Computed values

| Crystal | Space group | Case | Functional | Remark | Result | observed |
|---|---|---|---|---|---|---|
| Na2CdZn3AlGaSe8 | P1 | - | PBEsol | without LO-TO splitting | highest zone-center phonon 361 cm-1 | - |
| AgTlSe2 | R-3m | - | PBEsol | without LO-TO splitting | highest zone-center phonon 136 cm-1 | - |
| MnAu4 | I4/m, #87 | with the lattice vectors of TiAu4 | PBEsol | - | magnetic moment 0.82 μB/atom | unstrained MnAu4 (I4/m): saturation moment per atom 0.83 μB (macroscopic magnetization) |
| Sn2GePb7 | R3m, #160 | - | PBEsol | - | formation energy 0.27 eV/atom | - |
| IrPSe | Pmn21 | - | PBEsol | - | hole mass (harmonic mean over directions) 0.339 m_e; shear modulus (Hill average) 101.0 GPa; Young's modulus (Hill average) 256.2 GPa; Poisson's ratio (Hill average) 0.268; longitudinal speed of sound in a polycrystal 5.664 km/s | - |
| Hf2NbV5S12 | P1 | +2.4% biaxial strain in the (001) plane | MACE-MPA-0 (machine-learned potential) | - | volume 20.3 Å³/atom | - |
| Nb2Cr | I4/mcm, #140 | - | WC | - | density of states within about 0.2 eV of the Fermi level 1.314 states/eV per atom | - |
| Pt4Hg | R-3m, #166 | - | r2SCAN+D3(BJ)-ATM | - | formation energy 0.07 eV/atom | - |
| TaPt | Pmma, #51 | - | TM | - | formation energy -0.60 eV/atom | - |
| YCr2Ga2C | P4/mmm | - | HSE06 | - | lowest optical phonon at the zone centre (negative if imaginary) 134.7 cm⁻¹ | - |
| CaPdF6 | Fm-3m, #225 | biaxially strained by +3% in the (111) plane, cell otherwise fixed | PET-OMat-S (machine-learned potential) | - | energy relative to the unstrained cell 11.03 meV/atom; mean in-plane stress, positive in tension 3.016 GPa | - |
| wurtzite gallium phosphide | P63mc, #186 | +1% equibiaxial strain in (11-20) | LDA | - | energy relative to the unstrained cell 2.415 meV/atom; mean in-plane stress, positive in tension 1.938 GPa | - |